DFT results

compound & space group & case & method & highest power factor normalised by the relaxation time at 300 K with a Seebeck coefficient of magnitude no less than 100 microvolts per K [×10¹⁰ W/(m K² s)] \\
\hline
SrNbO2N & Ima2 & electrons & r2SCAN with spin–orbit coupling & 3.3 \\